Computed values

When HI/W(110), clean surface (coverage 0.88 per nm², reacted: split into I (on W) and H (on W), 1 I-H bond opened) is calculated with r2SCAN+rVV10 (remark: this method missed its lab check; other products may be lower), the reactive adsorption energy from the gas (negative if exothermic) is -3.63 eV. We ran PBEsol on r2SCAN geometries on vacancy-assisted manganese migration in AlRu in #221 (substituting for Al, as a complex with a vacant Al site) (remark: not checked against measurements; the vacancy wasn't relaxed in its final electronic state) and found that its solute-vacancy binding energy (positive if they attract) is -0.05 eV. When tantalum vacancy hopping in Ta in #229 (diffusion of a constituent element) is calculated with r²SCAN, the activation energy of diffusion with equilibrium vacancies is 3.95 eV. We ran transition-state theory on r2SCAN+rVV10 on a single Co adatom on Cu(100) with a quarter monolayer of I (remark: not checked against measurements; the added element's arrangement is assumed) and found that its rate per path of hopping in the easiest direction (25 °C) is 650 s⁻¹, its rate per path of hopping in the easiest direction (100 °C) is 59000 s⁻¹, its rate per path of hopping in the easiest direction (250 °C) is 1e+07 s⁻¹ and its rate per path of hopping in the easiest direction (400 °C) is 1.7e+08 s⁻¹. When a Ga atom (neighbours O at 1.82, 1.82 and 1.86 Å; nearest metal Zn at 2.93 Å; 1.79 Å from the defect) at an O vacancy (charge +1; the missing O was bonded to 1 In and 2 Ga; nearest metals Ga at 1.8 Å, Ga at 1.9 Å, In at 2.7 Å, Zn at 3.4 Å and In at 3.5 Å) in amorphous phase of In-Ga-Zn-O with 1:3:2 cation stoichiometry is calculated with HSE06 on r2SCAN geometries (remark: not checked against measurements; a learned potential made the glass; this method's Ga and In couplings were 30 to 70% too small in two measured radicals; the isotropic part lacks core polarization; this form is never the stable one in HSE06), the isotropic ⁶⁹Ga hyperfine coupling is 803 MHz, the principal ⁶⁹Ga hyperfine value (smallest in size) is 753 MHz, the principal ⁶⁹Ga hyperfine value (middle in size) is 755 MHz and the principal ⁶⁹Ga hyperfine value (largest in size) is 900 MHz. We ran r2SCAN on r2SCAN+rVV10 geometries on a free-standing (011) slab of monoclinic (P21/c) ZrO2 with 12 cation layers (adsorbate-free) (remark: not checked against measurements) and found that its surface energy (mean of both faces) is 1.6 J/m², its energy relative to the bulk monoclinic (P21/c) phase is 313.5 meV per cation and its magnitude of the difference between its faces' vacuum levels is 0.00 eV. We ran rev-vdW-DF2 with HSE06 band edges on tantalum at the molybdenum position (Ta_Mo) in 2H-MoTe2 in #194 (atoms exchanged with reservoirs of the pure elements) (remark: not checked against measurements) and found that its formation energy with Fermi level in mid gap is -0.42 eV and its most stable charge with Fermi level in mid gap is -1 e. When the gas-phase reaction BF3(OH2) → BF3 + H2O is calculated with r2SCAN-D4//PBE0-D3(BJ) (remark: this method missed its lab check), the bond dissociation enthalpy at 298 K is 36.8 kJ/mol. When iron at the aluminum position (Fe_Al) in alpha-Al2O3 (charge -1, spin 2, about C1 symmetry, nucleus: O with 3 Al at 1.82 to 1.94 Å and 1 Fe at 1.95 Å, 1.95 Å from the atom with the most spin) is calculated with r2SCAN on HSE06 geometries, the quadrupole coupling eQVzz/h of ¹⁷O is 1.99 MHz and the net spin on the atom (in its Voronoi cell) is 0.088 electrons. When InF2(OH)⁺ → InF2⁺ + OH (gas phase) is calculated with ωB97M-V//ωB97X-D3(BJ) (remark: not checked against measurements), the dissociation energy at 0 K is 1.24 eV. When the reaction Si-O + HF → Si-F + H-O of one molecule with one Si-O bond in borosilicate glass with an atomic ratio B:Si = 4:15 (modeled as Si30B8O72) (search over bonds of this kind, lowest result) is calculated with r2SCAN on r2SCAN+rVV10 geometries (remark: the same calculation in r2SCAN+rVV10 missed its lab check on reaction energies; the glass is a bond-switching model), the reaction energy (from the free gas and the empty glass, negative if favourable) is -0.92 eV. When the CO⁺ + FeBr(CO)3 + 2e⁻ fragmentation channel of gas-phase FeBr(CO)4 under electron impact is calculated with r2SCAN-D4//ωB97X-D3(BJ) (remark: not checked against measurements; a ground state's spin is unsure), the thermochemical threshold energy at 0 K is 15.18 eV.